DFT results

barium orthogermanate (Ba2GeO4) (P2_1/c, monoclinic), La on the Ba site, site 4e, (x, y, z) = (0.04, -0.0, 0.3), μ limit with the lowest defect E_form by r²SCAN with HSE06 band edges => formation energy at the VBM for charge state +1 -3.26 eV, formation energy at the VBM for charge state -1 5.63 eV
TlCaFe2Br8 (P1, triclinic) by r²SCAN+U+rVV10 => electron mass 3° off the a-axis 33 mₑ, m_e* at 3° from the (010) plane normal 46 mₑ
orthorhombic Bi2O2S(110)/orthorhombic Cd2GeAs4(100) heterostructure by r²SCAN+rVV10 with HSE06 band edges => valence-band edge of Bi2O2S above that of Cd2GeAs4 -0.90 eV, conduction-band edge of Bi2O2S above that of Cd2GeAs4 -0.40 eV
Ba4Ga2O7 (P2_1/c, monoclinic), La on the Ba site, site 4e, (x, y, z) = (0.25, 0.21, 0.96), μ limit with the lowest defect E_form by r²SCAN with HSE06 band edges => formation energy at the VBM for charge state +1 -3.05 eV, formation energy at the VBM for charge state -1 5.21 eV
dzharkenite (iron diselenide) by HSE06 with spin–orbit coupling => intrinsic Seebeck coefficient at 900 K with DOS scattering -839 μV K⁻¹
amorphous Zr62Si26Ti12 by r2SCAN (remark: a learned potential made the glass; the density missed its lab check) => mean coordination by solid-angle shells 11.997, mean bond length by solid-angle shells 3.085 Å
MnGa4O8 (C2/m, monoclinic) by r²SCAN with spin–orbit coupling => orbital contribution to the Mn magnetic moment with spins oriented along [1 0 0.24] -0.017 Bohr magnetons, Mn orbital moment for magnetization along the b axis -0.013 Bohr magnetons
La2YbNiPt2Pb3 (Amm2) by r2SCAN => V_zz(Pt) 33.3 ×10²¹ V/m², Pt-site field-gradient asymmetry parameter 0.09
BaHfSi3O9 (P-6c2, hexagonal), La on the Ba site, at the allowed chemical potentials that minimize its formation energy by r²SCAN with HSE06 band edges => midgap formation energy -0.10 eV
CeYO2I2 (P4mm, tetragonal) by HSE06 => theoretical 1L band gap 3.60 eV
AuCrSnSe3 (Cmcm, orthorhombic) by r²SCAN with spin–orbit coupling => Cr orbital moment for magnetization along the c axis 0.004 Bohr magnetons
orthorhombic perovskite TbRhO3 by r2SCAN => hole-polaron mass m_pol 2.9 mₑ